Calculated properties

| Crystal | Space group | Functional | Result |
|---|---|---|---|
| K2NiF4-type cesium tetrachlorocadmate | - | HSE | optical dielectric constant 2.73; real part of the refractive index 1.65; birefringence 0.015; sub-gap reflectivity R 0.060; clamped-ion polarisability 20.1 Å³ per formula unit |
| SrTaO₂N (strontium tantalum oxynitride) | Cc | HSE | optical dielectric constant 5.61; real part of the refractive index 2.37; birefringence 0.319; sub-gap reflectivity R 0.165; clamped-ion polarisability 9.52 Å³ per formula unit |
| Bi₂O₆S | C2/c | r²SCAN | optical dielectric constant 4.84; vibrational part of the static dielectric constant 34.9; real part of the refractive index 2.20; birefringence 0.123; sub-gap reflectivity R 0.141; clamped-ion polarisability 15.8 Å³ per formula unit |
| Ba₂In₂O₅ (barium indate) | I-42m | HSE | optical dielectric constant 3.86; real part of the refractive index 1.96; birefringence 0.027; sub-gap reflectivity R 0.106; clamped-ion polarisability 18.2 Å³ per formula unit |
| VGdO₃ | Pc | HSE | optical dielectric constant 4.97; real part of the refractive index 2.23; birefringence 0.027; sub-gap reflectivity R 0.145; clamped-ion polarisability 8.16 Å³ per formula unit |
| Sr₂BaTe₃ | P-3m1 | HSE | optical dielectric constant 5.32; real part of the refractive index 2.31; birefringence 0.004; sub-gap reflectivity R 0.156; clamped-ion polarisability 33.0 Å³ per formula unit |
| V₅La₄Si₄O₂₂ | P-1 | r²SCAN+U and HSE06 | optical dielectric constant 4.65; vibrational part of the static dielectric constant 16.5; real part of the refractive index 2.16; birefringence 0.335; sub-gap reflectivity R 0.134; clamped-ion polarisability 54.6 Å³ per formula unit |
| KMnF₄ (potassium tetrafluoromanganate(III)) | P2₁/c | HSE | optical dielectric constant 2.25; real part of the refractive index 1.50; birefringence 0.018; sub-gap reflectivity R 0.040; clamped-ion polarisability 6.00 Å³ per formula unit |